DFT results

Within r2SCAN, Ba3LaTa4Ir4 (I4mm) is found to have a theoretical density of 10.74 g cm⁻³, a mean NN distance of 2.890 angstrom, a cell length a of 6.442 angstrom, a c lattice constant of 15.23 angstrom and a mean bond length between the La site and its 14 nearest neighbours of 3.628 angstrom.